DFT results

Crystal  Space group  System  Method  Remark  Result  measured
Cd2Ca6N  Fm-3m, #225  +1% isotropic strain within the (111) plane  DFT-r2SCAN  -  mean atomic volume 29.0 Å^3/atom  -
L12 FePd3  Pm-3m  -1.6% uniaxial strain along [110]  DFT-HSE06  -  computed band gap Eg 0.00 eV  unstrained FePd3 (Pm-3m): band gap 0 eV (a metal, no gap)
Na2SiSe3  Cmc2_1, #36  +1% isotropic strain within the (001) plane  DFT-r2SCAN  doubtful  average electron effective mass 0.34 mₑ  -
In2Sr2Se5  Ima2, #46  -  r2SCAN+rVV10  -  computed lowest direct bandgap 0.519 eV  -